Simulation summary

We ran DFT (r2SCAN) on ZrMoP [P6̄2m, #189] and found that its rms displacement of Zr along c at 298 K is 0.054 Å, its root mean square atomic displacement (Zr, ⊥ c, 298 K) is 0.060 Å, its rms displacement of Mo along c at 298 K is 0.056 Å, its root mean square atomic displacement (Mo, ⊥ c, 298 K) is 0.049 Å, its rms displacement of P along c at 298 K is 0.058 Å and its root mean square atomic displacement (P, ⊥ c, 298 K) is 0.061 Å. When LiMnO4 [Cmcm] is calculated with DFT (r2SCAN), the root mean square displacement (RMSD) of Li along the crystallographic a axis at 298 K is 0.146 Å, the rms displacement u_rms of Li along [010] at T = 298 K is 0.137 Å, the rms displacement of Li along c at 298 K is 0.142 Å, the root mean square displacement (RMSD) of Mn along the crystallographic a axis at 298 K is 0.089 Å, the rms displacement u_rms of Mn along [010] at T = 298 K is 0.097 Å and the rms displacement of Mn along c at 298 K is 0.107 Å. When AgZnAsO₄ [I4̄, #82] is calculated with DFT (r2SCAN), the rms displacement of O along c at 298 K is 0.166 Å and the root mean square atomic displacement (O, ⊥ c, 298 K) is 0.129 Å. When Mg₁₄NiMnO₁₆ [P4/mmm, #123] is calculated with r2SCAN+U, the rms displacement of O along c at 298 K is 0.064 Å and the root mean square atomic displacement (O, ⊥ c, 298 K) is 0.064 Å.